Q: What does dielectric-dependent r2SCAN hybrid on r2SCAN geometries give for Al interstitial at the 90° Shockley partial dislocation in Si [#227] (Burgers vector 1/6⟨112⟩, line along ⟨110⟩, glide plane (111), core structure: glide set, with the double-period reconstruction, one defect per 15.4 Å of line) (remark: the same calculation in r2SCAN missed its lab check)?
A: The Eb to the dislocation (q = +1, Eb > 0 attractive) is 1.12 eV.